formula & method & shortest distance to an Ir atom at the most stable adsorption site [Å] & adatom height at the lowest-energy site, relative to the outermost atom of the clean surface [Å] & Bader charge in the most favourable adsorption site [e] & abs(m$_{s}$) of the adatom from Hirshfeld partitioning, lowest-energy adsorption site [μB] & E$_{hcp}$ − E$_{fcc}$ [eV] \\
\hline
a single Ir adatom on Ir(111) under 3% of biaxial compression & r2SCAN+rVV10 & 2.47 & 2.01 & -0.04 & 0.50 & 0.084 \\